Computed values

[AsO3(C6H5O2)]2- (solvent: water) (tetrahedral, singlet, ligand bound by 1 phenolic O, protonated at phenolic O; ligand, in any protonation state: catecholate) was studied in ωB97M-V/SMD//B3LYP-D4 with no outer waters, where its q_IAO(As) equals 2.06 e, its q(catecholate), IAO equals -0.69 e, its IAO atomic charge averaged over the oxo O atoms equals -1.12 e and its IAO partial charge of the most positively charged hydrogen atom equals 0.375 e.